formula; case; method; entropy change from separated reactants to the transition state on the doublet potential energy surface at 298 K and 1 bar [J/(mol K)]; zero-point energy correction to the activation enthalpy from separated reactants (doublet pathway) [kJ/mol]
gas-phase silylation Cu(dmap)2 + SiH4 → Cu(SiH3)(dmap) + Hdmap; Hdmap: 1-dimethylamino-2-propanol, dmap: 1-dimethylamino-2-propoxide; ωB97X-D3(BJ); -141.0; -1.6